DFT results

Cmcm BaPd(010) on P3121 Te(10-10) by r²SCAN+rVV10 (remark: this method failed a lab check: work of separation) => work of separation 1.80 J/m²
hexagonal SrPd5(0001) on a trigonal SrZn2P2(0001) substrate by r²SCAN+rVV10 with HSE06 band edges (remark: this method failed a lab check: a barrier's change between two metals on one substrate) => electron barrier 0.81 eV, hole barrier 0.64 eV